compound  case  method  remark  result
5-layer stack of BN in Ab Ca Bc Ca Ab stacking  stacking written from the bottom layer up, anion sites capitalized  r2SCAN+rVV10  -  lattice constant (fixed at the lone layer's) 2.498 Å; electrostatic potential step (vacuum above minus below) 0.0 mV; out-of-plane 2D polarization (positive upward) 0.000 pC/m
a 5-layer stack of WS2 in AbA BcB CbC AcA CaC stacking  sites lettered from the bottom, anions in capitals  rev-vdW-DF2  not checked against measurements  lattice constant (fixed at the lone layer's) 3.170 Å; interlayer binding energy (per interface) 22.71 meV/Å²; electrostatic potential step (vacuum above minus below) 0.1 mV; out-of-plane 2D polarization (positive upward) 0.001 pC/m
a 5-layer stack of MoS2 in AbA BcB AbA BaB AbA stacking  sites lettered from the bottom, anions in capitals  optB86b-vdW  not checked against measurements  lattice constant (fixed at the lone layer's) 3.161 Å; interlayer binding energy (per interface) 25.29 meV/Å²; electrostatic potential step (vacuum above minus below) -0.1 mV; out-of-plane 2D polarization (positive upward) -0.001 pC/m
5-layer WSe₂ with AbA BcB AbA CaC AcA stacking  stacking written from the bottom layer up, anion sites capitalized  rev-vdW-DF2  not checked against measurements  lattice constant (fixed at the lone layer's) 3.299 Å; interlayer binding energy (per interface) 22.64 meV/Å²; electrostatic potential step (vacuum above minus below) 53.4 mV; out-of-plane 2D polarization (positive upward) 0.473 pC/m
2L α-In₂Se₃ (tetrahedral sides inward, AcBbA/BcCaB → AcBbA/CaAbC sliding)  biaxially strained by -4%, stacking written from the bottom layer up, anion sites capitalized  rev-vdW-DF2  not checked against measurements; a layer's own planes slip at some shifts, so it may keep its form only by symmetry  lattice constant (fixed at the lone layer's with this strain) 3.894 Å; change in the electrostatic potential step (vacuum above minus below) 33.5 mV; switchable 2D polarization (half the magnitude of the change in the vertical dipole per area) 0.148 pC/m
4-layer stack of InSe in AbbA BccB CaaC BccB stacking  stacking written from the bottom layer up, anion sites capitalized  rev-vdW-DF2  not checked against measurements  lattice constant (fixed at the lone layer's) 4.035 Å; interlayer binding energy (per interface) 15.87 meV/Å²; electrostatic potential step (vacuum above minus below) -6.5 mV; out-of-plane 2D polarization (positive upward) -0.058 pC/m
bilayer of α-In2Se3-type In2S3 (fourfold side down) sliding from AbBcA BcCaB to AbBcA CaAbC stacking  stacking written from the bottom layer up, anion sites capitalized  r2SCAN+rVV10  a layer's own planes slip at some shifts, so it may keep its form only by symmetry  lattice constant (fixed at the lone layer's) 3.868 Å